{"formula": "monoclinic TlGd₄Al₃Nb₂O₁₆", "sg": "P2₁/c, no. 14", "xc": "HSE06 hybrid DFT", "computed band gap Eg [eV]": 3.9}
{"formula": "monoclinic hafnium nitride (Hf₂₆N₃₅)", "sg": "C2/m, no. 12", "xc": "r2SCAN meta-GGA", "formation enthalpy [eV per atom]": -1.8}